Simulation summary

Formula	Symmetry	Case	Theory	Remark	Shortest interatomic distance d_min [Å]
ZnTi8Sb2	C2/m, no. 12	-	r2SCAN	-	2.745
ZrY5N6	C2/m, no. 12	-	r2SCAN	-	2.322
tribarium tungstate	C2/m, no. 12	-	HSE06	-	1.926
Cd6SSe4Te	C2, no. 5	-	HSE06	-	2.569
Zr2N2O	C2/m	-	r2SCAN	-	2.071
HfWO4	P4/nmm	(100) surface, 5.3 Å film	r2SCAN	doubtful: the cells may differ in a second way, such as a distortion that only some of them made, so their differences needn't come from the stated change	2.005
Cd3SSeTe	Cc, no. 9	-	HSE06	-	2.548
ordered In0.6Al0.4P	C2/m, no. 12	-	PBEsol	-	2.523
Ga2Ni4La2Ca	C2/m, no. 12	-	r2SCAN	-	2.379
Rh2In5	C2/m	-	r2SCAN	-	2.667
Sn2ZnSr	P2_1/m, no. 11	-	r2SCAN	-	2.629
Mo8NbTa2	C2/m, no. 12	-	r2SCAN	-	2.730